formula & space group & case & functional & result \\
\hline
K$_2$NaYCl$_6$ & No. 148 & (0001)-plane biaxial strain: -3% & TASK & calculated energy gap 7.00 eV \\
B$_8$P$_6$SbAs & No. 38 & -3.6% strain applied along the [001] axis & GLLB-SC & directionally averaged hole effective mass (harmonic mean) 0.353 m_e \\